- polar o-phase (Pca21) ZrO₂ (101) film with 8 layers of metal ions and vacuum on both sides, polar c axis, OH⁻ groups added to the positive face and H⁺ ions to the negative face, 2 of each per 37 Å² surface cell: r2SCAN+rVV10 (remark: not checked against measurements; it may have no barrier to the lower form; only metastable) mean cation–O bond length for 2-coordinate O on the negatively polarized surface 2.10 angstrom, mean atoms-in-molecules (AIM) charge per O atom bonded to 2 cations at the negative (P−) polar face -1.35 e, mean cation–O bond length for 3-coordinate O on the negatively polarized surface 2.14 angstrom, mean atoms-in-molecules (AIM) charge per O atom bonded to 3 cations at the negative (P−) polar face -1.31 e, average bond length of OH coordinated to 2 cations on the negatively polarized surface 2.23 angstrom, mean Bader charge on OH bonded to 2 cations at the negative polar face -0.72 e
- T-phase (P42/nmc) HfO₂ (112) film with 7 layers of metal ions and vacuum on both sides, hkl relative to a 3.6 Å × 3.6 Å × 5.2 Å cell, unpassivated: r2SCAN+rVV10 (remark: not checked against measurements; the film left that phase as it relaxed, and what it became depends on the search) ⟨M–O⟩ bond length of 2-coordinated O at the lower-vacuum-level termination 2.01 angstrom, mean Bader charge on O atoms coordinated by 2 cations on the lower-vacuum-level face -1.26 e, ⟨M–O⟩ bond length of 3-coordinated O at the lower-vacuum-level termination 2.10 angstrom, mean Bader charge on O atoms coordinated by 3 cations on the lower-vacuum-level face -1.31 e
- freestanding Hf₀.₅Zr₀.₅O₂ membrane with (100) faces and 6 cation layers, derived from the antipolar orthorhombic Pbca polymorph, (hkl) in the 10.0 × 5.2 × 5.1 Å cell setting, Hf/Zr ordered in alternate planes, in-plane εxx = εyy = +3%, no adsorbates: r2SCAN+rVV10 (remark: not checked against measurements) mean cation–O bond length for 2-coordinate O at the surface 1.98 angstrom, average Bader charge on surface O atoms bonded to 2 cations -1.21 e, mean cation–O bond length for 4-coordinate O at the surface 2.26 angstrom, average Bader charge on surface O atoms bonded to 4 cations -1.38 e
- free-standing (112)-oriented anatase TiO₂ film (I41/amd, 6 cation layers thick), uncovered surfaces: r2SCAN+rVV10 (remark: not checked against measurements) mean cation–O bond length for 2-coordinate O at the surface 1.84 angstrom, average Bader charge on surface O atoms bonded to 2 cations -1.08 e, mean cation–O bond length for 3-coordinate O at the surface 1.95 angstrom, average Bader charge on surface O atoms bonded to 3 cations -1.14 e